We ran PET-MAD-S 1.6 (machine-learned potential) on AuSrSi [I4̄m2, tetragonal] and found that its E_f is -0.69 eV/atom. When Pb3SeO4I2 [Amm2] is calculated with SevenNet-0 (machine-learned potential), the E_f is -0.97 eV/atom. When GaRhRuTa [F4̄3m, cubic] is calculated with RPA@r²SCAN, the E_f is -0.56 eV/atom. We ran SG4 on AgGaSnSe4 [I-4] (remark: doubtful: it includes the strain energy of another functional's geometry) and found that its E_f is -0.36 eV/atom. We ran DFT-LDA on WCo5 [P-62m] (remark: doubtful: it includes the strain energy of another functional's geometry) and found that its E_f is -0.06 eV/atom. We ran r²SCAN+SOC on NbTi₄ZrN₆ [P3m1, trigonal] (remark: doubtful: it includes the strain energy of another functional's geometry) and found that its E_f is -1.79 eV/atom. We ran optB88-vdW on Rb2K2Sr3CaAs4 [Fmm2] and found that its E_f is -0.89 eV/atom. When AuRbCs₃Br₃ [Amm2, orthorhombic] is calculated with optB86b-vdW (remark: doubtful: it includes the strain energy of another functional's geometry), the E_f is -1.59 eV/atom.